| formula | symmetry | system | theory | resistivity ρ at 300 K [μΩ cm] | experimental value |
|---|---|---|---|---|---|
| TaRu | Pnma | - | DFT (r2SCAN) | 53 | - |
| Zr$_6$C$_3$N$_2$ | C2/m | - | DFT (r2SCAN) | 23 | - |
| ZrAgCd$_2$ | P4/mmm | - | DFT-PBEsol | 32 | - |
| SrNbIr$_2$Al | I$\bar{4}$m2 | - | DFT (r2SCAN) | 60 | - |
| TiMoN | Pmn2$_1$ | - | DFT-PBEsol | 25 | - |
| In | I4/mmm | - | DFT-PBEsol | 7 | resistivity = 8.37 μΩ cm (face-centered tetragonal, 273 K) |
| ZrAlN$_2$ | I4$_1$/amd | in the unit cell of NbAlN$_2$ | DFT-PBEsol | 11 | - |
| AlMoPt$_6$ | P4/mmm | - | DFT-PBEsol | 37 | - |